At the r²SCAN+rVV10 level, Mg2STe (space group P-4m2) shows a mh* (harmonic average over directions) of 0.603 mₑ.